Calculated properties

When the reaction O-[C3H9Si]* + AlMe3 → O-AlMe2* + [C3H9Si]Me (AlMe3 = trimethylaluminium) at a full inhibitor layer of (dimethylamino)trimethylsilane (bound by SiMe3(NMe2) + H* → SiC3H9* + C2H7N; 2.8 per nm²), less one molecule per cell, on non-crystalline SiO2 with 4.1 surface OH groups per square nanometer (1.45 nm² slab cell, gas phase at 10 Pa) is calculated with transition-state theory on optB88-vdW//r2SCAN+rVV10 (remark: not checked against measurements; one patch of a glass that a learned potential made; the slab has a lower form; with estimated vibrations), the log10 of the forward rate constant from the adsorbed state (s⁻¹) at 250 °C is -8.0.
We ran r2SCAN+rVV10//rev-vdW-DF2 on Si2H6* + Cl* → SiH3SiH2* + HCl* on Si-terminated Mo3Si(110) (remark: not checked against measurements; an adsorbate has partly split) and found that its energy change of the surface reaction, each species adsorbed on its own is 0.42 eV.
We ran r²SCAN on an O atom (bonded to 2 In and 1 Ga; 2.65 Å from the defect) at an O vacancy (charge +2; the missing O was bonded to 1 In, 1 Ga and 1 Zn; nearest metals In at 2.3 Å, Zn at 2.4 Å, Ga at 2.7 Å, Zn at 2.9 Å and Zn at 3.5 Å) in low-density amorphous structure of InGaZnO4 at 4.75 grams per cubic centimetre (remark: not checked against measurements; a learned potential made the glass; includes a lasting rearrangement of the glass; without the cell's charged background, about 0.2 eV higher per unit of positive charge; with the core hole its sign may differ) and found that its initial-state O 1s core-level binding energy shift relative to the O average in the defect-free film is 0.47 eV and its initial-state ΔBE(O 1s) vs. the same atom without the defect is 0.46 eV.
We ran HSE on interstitial gold in monoclinic HfO2 (P2_1/c) (net spin moment: 0 μB for charge +3, 1 μB for charge +2) (remark: one charge is never the lowest (negative U)) and found that its (+2/+3) level relative to the valence band maximum is 2.17 eV and its (+2/+3) level's depth below the conduction band minimum is 3.55 eV.
When F on O's site in amorphous Ga-Zn oxide (Ga:Zn = 2:1) (at an O site originally bonded to Ga at 1.82 Å, Ga at 1.84 Å, Zn at 1.95 Å, Fermi level at the conduction band minimum, against ½F2 and ½O2) is calculated with r²SCAN (remark: a learned potential made the glass; not checked against measurements; one site in one model; includes a lasting rearrangement of the glass), the defect formation energy, q = +1 is -0.53 eV and the defect formation energy, q = -1 is 0.64 eV.
When Mn_4/ML-WS2 (ML = monolayer) (unreacted with the surface) is calculated with HSE06+D3(BJ)//r2SCAN+rVV10 (remark: the same calculation in r2SCAN+rVV10 missed its lab check), the energy of the heaped or upright form less the flat-lying form is -0.02 eV.
We ran transition-state theory on r2SCAN+rVV10 on NH3 adsorbed on a full inhibitor layer of bis(dimethylamino)dimethylsilane (bound by SiMe2(NMe2)2 → SiC6H17N2* + ½ H2; 1.9 per nm²) on bare Ru(0001) (1.57 nm² cell, gas at 10 Pa) (remark: this method missed its lab check on layers' densities and losses; the reference surface relaxed to a lower form) and found that its log10 of the equilibrium fractional coverage by the intact molecule at 250 °C, ignoring reactions is -7.4.
When an inhibitor layer of butanethiol (bound by BuSH → C4H9* + S* + ½ H2) on bare W(110) (1.48 nm² cell) is calculated with rev-vdW-DF2//r2SCAN+rVV10 (remark: r2SCAN+rVV10 missed its lab check on layers' densities and losses; its electronic state is in doubt; the first product reacted further; this form may be reached only by further steps), the reaction energy per added molecule from 2.7 to 3.4 per nm² is -2.41 eV.
We ran transition-state theory on r2SCAN+rVV10 on the reaction [C2H3O2]* + Ru(tmm)(CO)3 → [C2H3O2]Ru(tmm)(CO)2* + CO (Ru(tmm)(CO)3 = tricarbonyl(trimethylenemethane)ruthenium) at a full inhibitor layer of acetic acid (bound by AcOH + OH* → C2H3O2* + H2O; 5.7 per nm²) on wz-CoO(0001) with 5.7 bridging OH nm⁻², as a model of the native oxide on cobalt (1.40 nm² slab cell, gas phase at 10 Pa) (remark: not checked against measurements; an unconfirmed saddle; with estimated vibrations) and found that its log10(net TOF / s⁻¹) at 150 °C, without competing reactions is -22.5, its log10(net TOF / s⁻¹) at 250 °C, without competing reactions is -18.3 and its log10(net TOF / s⁻¹) at 350 °C, without competing reactions is -15.5.
When the O atom (of those within 4 Å) whose 1s level changes most at an O vacancy (charge 0) in In-Ga-Zn oxide (amorphous, 1:4:1 metal atomic ratio) is calculated with LAK ΔSCF on r2SCAN geometries (remark: not checked against measurements; a learned potential made the glass; some sites include a lasting rearrangement of the glass), the O 1s BE shift vs. the defect-free film's O mean (average of 8 sites) is -0.23 eV, the Eb(O 1s, lowest of 8 sites) − Eb(O 1s, defect-free film mean) is -1.18 eV, the O 1s core-level binding energy shift relative to the O average in the defect-free film (maximum over 8 sites) is 0.27 eV and the 1-standard-deviation spread of the O 1s XPS chemical shift over 8 sites is 0.46 eV.
When gaseous CClI3⁻ (doublet, anion of: chlorotriiodomethane) is calculated with ωB97X-D3(BJ), the maximum I-C-I angle is 110 deg.
When monoclinic (P21/c) Hf0.5Zr0.5O2 with La on 3.12% and Ga on 3.12% of cation sites and compensating vacancies on 1.56% of O sites (σ = 0, single SQS configuration, Hf15Zr15LaGaO63) is calculated with r2SCAN+rVV10, the effective coordination number of Ga is 5.6, the mean bond length around Ga is 2.025 Å, the effective coordination number of O is 3.4 and the mean bond length around O is 2.131 Å.
When one H2 molecule in OSG (SiCOH) with a Si-CH2-Si to Si-O-Si ratio of 1:3 (Si32C16O48H32 cell) (site of lowest insertion energy in one supercell, nearest atom of the unperturbed glass 2.73 Å from its center, tightest contact H–H 2.65 Å) is calculated with r2SCAN on r2SCAN+rVV10 geometries (remark: not checked against measurements; the glass is a bond-switching model), the gas insertion energy E_ins (w.r.t. the free gas, negative for binding) is -0.04 eV.
When the reaction TaF5* + AlH2* → TaF4* + AlH2F* on Al-terminated Al3Ta(110) is calculated with r2SCAN+rVV10//rev-vdW-DF2 (remark: the same calculation in rev-vdW-DF2 missed its lab check), the Ea relative to separately adsorbed reactants is 0.10 eV.
We ran r²SCAN on a Zn atom (bonded to 4 O at 1.96 to 2.04 Å) in In-Ga-Zn oxide (amorphous, 1:1:2 metal atomic ratio) (non-defective cell, melt-quench realization 1) (remark: such values missed their lab check; a learned potential made the glass) and found that its zinc-67 quadrupolar coupling C_Q is 9.5 MHz and its electric-field-gradient (EFG) asymmetry η is 0.52.
When a substitutional silicon impurity at the aluminum site in sapphire (Al2O3) (charge -1, atom: O with 1 Si at 1.72 Å and 3 Al at 1.94 to 2.06 Å, 1.7 Å from the defect) is calculated with r²SCAN, the O Bader charge q (ground state) is -1.69 e and the change in O Bader charge relative to the perfect crystal is -0.02 e.